First-principles data

r²SCAN-D4//ωB97X-D3(BJ) predicts that gaseous MoOCl (name: chlorooxomolybdenum) (remark: not checked against measurements; a ground state's spin is unsure) has an adiabatic electron affinity of 1.26 eV and a vertical detachment energy of the anion of 1.28 eV. r²SCAN molecular dynamics predicts that one impact of a neutral 5 eV F atom on fluorinated (-111) facet of m-HfO2 carrying 18.3 F per nm² (θ = 0° from the surface normal, impact parameter b = 1.14 Å (F, height 1.0 Å) and 1.30 Å (Hf, depth 0.5 Å), T_slab = 0 K, depth = 0 at the topmost host atom, negative above) (remark: one trajectory, not a mean) has an instantaneous depth of the bombarding particle 58.3 fs into the trajectory of -0.61 Å, an instantaneous depth of the bombarding particle 100.3 fs into the trajectory of -0.82 Å, an instantaneous depth of the bombarding particle 139.3 fs into the trajectory of -0.61 Å, an instantaneous depth of the bombarding particle 169.3 fs into the trajectory of -1.13 Å and an instantaneous depth of the bombarding particle 211.3 fs into the trajectory of -1.25 Å. r²SCAN with semicore states gives a Zn atom (bonded to 5 O at 1.97 to 2.20 Å) (the higher in coupling of 2 such) in amorphous InGaZnO4 (defect-free, quenched sample 7) (remark: such values missed their lab check; a learned potential made the glass) a C_Q(⁶⁷Zn) of 25.7 MHz. r²SCAN+rVV10 gives SiH2Cl2 adsorbed on bare NiAl(110) (coverage 1.08 per nm², intact) (remark: partly dissociated, with a bond stretched by over 18%) a sum of the net atomic Bader charges over the adsorbate of -0.34 e and a ΔWF on adsorption of 0.10 eV. hybrid DFT (HSE06) gives an O vacancy near the interface of amorphous HfO2 on amorphous SiO2 (1.2 Å into the amorphous HfO2 from interface 1, total charge 0, reaction: the O vacancy + H2 → 2 H on its cations) (remark: one path at one site in one model; the H2 is bound to the site; may include a change elsewhere in the stack; not checked against measurements) a formation energy of the initial state from the neutral site and gas-phase H2 of 0.60 eV, a relative energy of the transition state (zero: separated neutral site and H2 gas molecule) of 0.75 eV and an energy of the reaction-path end point relative to the neutral site and H2 at infinite separation of -1.24 eV. r²SCAN-D4/SMD//B3LYP-D4 gives the aqueous cleavage of the Si-H bond of Si-H at a corner of a ten-atom cage cut from silicon and capped with H, as on a (111) face (a cluster model of silicon) by F⁻ (3 further explicit waters, etchant at 1 mol/L, associative path) (remark: this method missed its lab check) a Gibbs free energy barrier at 25 °C (largest rise from the reactants or any preceding minimum) of 130.1 kJ mol⁻¹ and a log10 of the reaction rate per bond in 1/s from the Eyring equation at 25 °C with 1 M etchant of -10.0. transition-state theory on r²SCAN+rVV10 gives the ligand transfer O* + COCl2 → O-COCl* + Cl*, which hands Cl to a top Al atom (originally bonded to 3 O) on bare α-Al2O3(0001) (1.37 nm² cell) (remark: not checked against measurements; the barrier may be largely the molecule's release from another site) a log10 of the rate in s⁻¹ at which a free site reacts over the barrier with the gas at 1 Torr, 150 °C of 3.9, a log10 of the rate in s⁻¹ at which a free site reacts over the barrier with the gas at 1 Torr, 250 °C of 3.4, a log10 of the rate in s⁻¹ at which a free site reacts over the barrier with the gas at 1 Torr, 350 °C of 3.0, a log10 of the kinetic constant in s⁻¹ for the adsorbed molecule passing over the barrier at 150 °C of 4.7, a log10 of the kinetic constant in s⁻¹ for the adsorbed molecule passing over the barrier at 250 °C of 6.2 and a log10 of the kinetic constant in s⁻¹ for the adsorbed molecule passing over the barrier at 350 °C of 7.2. DD-PBE0 predicts that nitrogen substituting for oxygen in amorphous indium gallium zinc oxide (In:Ga:Zn = 10:1:1) (3-fold O site, pre-defect bonds to In of 2.01/2.12/2.14 Å) (remark: a learned potential made the glass; not checked against measurements, and a related check on crystals missed; one site in one model) has a ΔE_rxn of O vacancy filling (½N2 reference, charge 0 → -1, EF = EC, negative when favored) of 1.51 eV and a ΔE_rxn of O vacancy filling (½N2 reference, charge +2 → -1, EF = EC, negative when favored) of 0.62 eV. HSE06 on r²SCAN geometries predicts that the 42 In atoms in amorphous In-Ga-Zn oxide (In:Ga:Zn = 3:1:1) (defect-free, quenched sample 3) (remark: such values missed their lab check, which had only other elements; a learned potential made the glass) has an average magnitude of the ¹¹⁵In quadrupole coupling constant C_Q over all In atoms of 205 MHz, an average absolute nuclear quadrupole coupling constant (C_Q) of ¹¹⁵In for the 18 sites with 5-fold oxygen coordination of 224 MHz and an average absolute nuclear quadrupole coupling constant (C_Q) of ¹¹⁵In for the 23 sites with 6-fold oxygen coordination of 189 MHz. ωB97M-V//ωB97X-D3(BJ) predicts that the gas-phase dissociative ionization e⁻ + SiH(NHtBu) → SiH + NHtBu⁺ (rearranged) + 2 e⁻ (remark: not checked against measurements) has a thermochemical threshold at 0 K of 9.29 eV. B3LYP-D4/C-PCM gives the first transition state in the aqueous cleavage of the Ti-O bond of Ti(OH)3-OSi(OH)3 (a cluster model of a silicate of Ti) by H3PO4 (3 further explicit waters, etchant at 1 mol/L, a path on which the metal first binds the new group; at this point: Ti-O forms) a Ti–O(leaving group) distance of 1.810 Å, an imaginary frequency magnitude of 84 cm-1, a d(Ti–O) of the forming bond of 2.818 Å and an angle θ between the incipient bond and the bond to the leaving group (LG) of 77 degrees. DFT (PBEsol) gives Zr_i migration in α-quartz SiO2 (space group P3221) (path: the lowest for long-range travel along one line, charge +2) (remark: not checked against measurements) an activation barrier for hopping of 0.36 eV and a pressure derivative of the migration barrier, dE_m/dP of 7.3 Å3.